{"formula": "cubic Bi", "sg": "Im-3m, cubic", "xc": "r2SCAN", "theoretical density [g/cc]": 11.14, "nearest-neighbor distance averaged over all atoms [Å]": 3.433, "a-axis length [Å]": 3.965, "mean bond length between the Bi site and its 8 nearest neighbours [Å]": 3.433, "experiment": "Bi (rhombohedral, R-3m): density = 9.8 g/cm³ (298 K)"}
{"formula": "rhombohedral HgPbSTe", "sg": "R3m, rhombohedral", "xc": "SCAN", "calculated band gap [eV]": 0.16}